First-principles data

At the r2SCAN+rVV10 level, TaBSe (R3̄m, No. 166) shows an elastic shear modulus of 53 GPa and an elastic modulus (E) of 130 GPa. At the r²SCAN level, Y₂CuGaGe₂ (Imm2, No. 44) shows an elastic shear modulus of 61 GPa and an elastic modulus (E) of 150 GPa. According to r²SCAN, Ni₉In₃H₂ (P3̄m1, No. 164) has an elastic shear modulus of 74 GPa and an elastic modulus (E) of 196 GPa. At the r²SCAN level, Sc₂V₄O₉ (P3̄c1, No. 165) shows an elastic shear modulus of 87 GPa and an elastic modulus (E) of 229 GPa. At the r²SCAN level, BaCa₅O₆ (C2/m, No. 12) shows an elastic shear modulus of 65 GPa and an elastic modulus (E) of 162 GPa. According to r2SCAN+rVV10, HgSH (P2₁/c, No. 14) has an elastic shear modulus of 9 GPa and an elastic modulus (E) of 22 GPa. According to r2SCAN+U, Mg₆HgMnO₈ (P4/mmm, No. 123) has an elastic shear modulus of 88 GPa and an elastic modulus (E) of 222 GPa. At the r²SCAN level, Mg₂CdS₃ (Fdd2, No. 43) shows an elastic shear modulus of 20 GPa and an elastic modulus (E) of 53 GPa. According to r2SCAN+rVV10, KZn₄P₃ (R3̄m, No. 166) has an elastic shear modulus of 37 GPa and an elastic modulus (E) of 92 GPa. According to r2SCAN+U, Cs₃CoBr₅ (I4/mcm, No. 140) has an elastic shear modulus of 7 GPa and an elastic modulus (E) of 17 GPa. According to r2SCAN+U, SrMg₆MnO₈ (P4/mmm, No. 123) has an elastic shear modulus of 98 GPa and an elastic modulus (E) of 239 GPa. At the r²SCAN level, HfTi₃N₂ (Amm2, No. 38) shows an elastic shear modulus of 113 GPa and an elastic modulus (E) of 287 GPa.